crystal & space group & system & functional & remark & maximum change in position of a host atom [angstrom] \\
\hline
Rb$_{2}$MgMnF$_{6}$ & No. 123 & neutral point defect Rb$_\text{i}$, simulation box of 30 atoms & r2SCAN meta-GGA & not the ground state & 0.724 \\
La$_{8}$As$_{3}$PS$_{4}$ & No. 166 & neutral point defect As$_\text{i}$, simulation box of 32 atoms & r2SCAN meta-GGA & - & 2.551 \\
CsSrSbBr6 & P312 & neutral Br vacancy, 27-atom cell & r2SCAN meta-GGA & - & 0.761 \\
Mg$_{14}$InBi & No. 123 & neutral point defect Mg$_\text{i}$, simulation box of 32 atoms & r2SCAN meta-GGA & - & 1.447 \\
SrNi$_{2}$Ge & No. 194 & neutral point defect Sr$_\text{i}$, simulation box of 32 atoms & r2SCAN meta-GGA & - & 0.453 \\
In$_{5}$Ga$_{2}$P$_{3}$Sb$_{4}$ & No. 8 & neutral point defect In$_\text{i}$, simulation box of 42 atoms & r2SCAN meta-GGA & - & 1.836 \\
YAu$_{8}$Al$_{4}$ & No. 12 & neutral point defect C$_\text{i}$, simulation box of 26 atoms & r2SCAN meta-GGA & - & 0.524 \\
Ti3Mo2Pt & P4/mmm & neutral H interstitial, 24-atom cell & r2SCAN meta-GGA & - & 0.080 \\
YZrZn & No. 63 & neutral point defect Ar$_\text{i}$, simulation box of 36 atoms & r2SCAN meta-GGA & - & 0.511 \\
RbHS & No. 63 & neutral point defect H$_\text{i}$, simulation box of 24 atoms & r2SCAN meta-GGA & - & 0.466 \\
ordered Mg$_{0.5}$Cd$_{0.5}$S & No. 26 & neutral point defect Cd$_\text{i}$, simulation box of 32 atoms & HSE06 hybrid DFT & - & 1.091 \\
W$_{4}$Cr$_{5}$ & No. 139 & neutral point defect O$_\text{i}$, simulation box of 27 atoms & r2SCAN meta-GGA & - & 0.196 \\
Ca$_{2}$HfPt$_{7}$P$_{3}$ & No. 119 & neutral point defect Ca$_\text{i}$, simulation box of 26 atoms & r2SCAN meta-GGA & doubtful: the result may have an error that comes from the set-up or the analysis & 2.525 \\
Ba$_{2}$VPO$_{7}$ & No. 8 & neutral point defect Ba$_\text{i}$, simulation box of 33 atoms & HSE06 hybrid DFT & - & 1.701 \\
In2GaAl4As7 & R3m & neutral Ga interstitial, 42-atom cell & r2SCAN meta-GGA & - & 0.375 \\
Y$_{3}$Co$_{2}$Al$_{9}$ & No. 71 & neutral point defect C$_\text{i}$, simulation box of 28 atoms & r2SCAN meta-GGA & - & 0.644 \\
Ra$_{2}$YMoO$_{6}$ & No. 225 & neutral point defect H$_\text{i}$, simulation box of 30 atoms & r2SCAN meta-GGA & doubtful: the cell's symmetry or starting geometry may have kept it from a lower structure & 0.208 \\
SnGe$_{4}$Si$_{9}$ & No. 160 & neutral point defect V$_\text{Si}$ (site 3 of 9), simulation box of 42 atoms & r2SCAN meta-GGA & - & 1.807 \\
Nb$_{4}$Pt$_{5}$Ge$_{5}$ & No. 1 & neutral point defect O$_\text{i}$, simulation box of 28 atoms & r2SCAN meta-GGA & - & 1.762 \\
perovskite LaZrNO$_{2}$ & - & neutral point defect N$_\text{i}$, simulation box of 40 atoms & HSE06 hybrid DFT & - & 0.533 \\
Y$_{2}$Pt$_{5}$Cu$_{5}$ & No. 47 & neutral point defect H$_\text{i}$, simulation box of 24 atoms & r2SCAN meta-GGA & - & 0.145 \\
SrPtAl$_{2}$ & No. 166 & neutral point defect B$_\text{i}$, simulation box of 32 atoms & r2SCAN meta-GGA & - & 0.841 \\
Cs$_{3}$CoCl$_{5}$ & No. 140 & neutral point defect Cu$_\text{i}$, simulation box of 36 atoms & r2SCAN meta-GGA & - & 0.745 \\
Zr$_{3}$ZnIn$_{2}$ & No. 123 & neutral point defect H$_\text{i}$, simulation box of 24 atoms & r2SCAN meta-GGA & - & 0.117 \\
Pd$_{2}$AgB & No. 160 & neutral point defect N$_\text{i}$, simulation box of 28 atoms & r2SCAN meta-GGA & - & 1.341 \\
ordered In$_{0.4}$Al$_{0.6}$N & No. 5 & neutral point defect V$_\text{N}$ (next to 2 Al), simulation box of 30 atoms & r2SCAN meta-GGA & - & 0.192 \\
PdPS & No. 198 & neutral point defect P$_\text{i}$, simulation box of 24 atoms & r2SCAN meta-GGA & - & 1.480 \\
Al$_{3}$B$_{2}$As$_{5}$ & No. 8 & neutral point defect V$_\text{As}$ (next to 1 B), simulation box of 30 atoms & r2SCAN meta-GGA & - & 0.512 \\
CaPdIn$_{5}$ & No. 123 & neutral point defect N$_\text{i}$, simulation box of 28 atoms & r2SCAN meta-GGA & - & 0.069 \\
SrAgO$_{2}$ & No. 123 & neutral point defect H$_\text{i}$, simulation box of 32 atoms & r2SCAN meta-GGA & - & 0.397 \\
Th$_{3}$N$_{4}$ & No. 166 & neutral point defect N$_\text{i}$, simulation box of 28 atoms & r2SCAN meta-GGA & - & 0.273 \\
NiHfP$_{2}$ & No. 129 & neutral point defect P$_\text{i}$, simulation box of 32 atoms & r2SCAN meta-GGA & - & 0.880 \\